## TiSn3S7Se (space group P3m1, #156), Ta_Sn (site 3 of 3), 1 out of 9
optB88-vdW results
theoretical HOMO-LUMO energy gap ΔE_HL: 0.000 eV

## GaBP2 (space group R3m, #160)
r2SCAN results
stiffness matrix element C44: 79.71 GPa

## Pt2PdAu (space group Pmm2, #25)
MACE-MPA-0 (machine-learned potential) results
mean atomic volume: 16.2 A^3/atom

## rock-salt SnP, Zn_Sn, 1 out of 16
PBEsol results
electronic DOS in a window of about ±0.4 eV centered on the Fermi energy: 0.301 states/eV per atom